Simulation summary

compound & space group & case & functional & remark & result & experiment \\
\hline
Ta2N & P-3m1 & (10-10) surface, 5.4 Å film & DFT-r2SCAN & - & computed band gap 0.0 eV & bulk Ta2N (phase not stated): band gap 0 eV (metallic, no gap) \\
PtBi$_{2}$ intermetallic & I4/mmm & - & DFT-PBEsol & without LO-TO splitting & top optical phonon 97 cm⁻¹ & - \\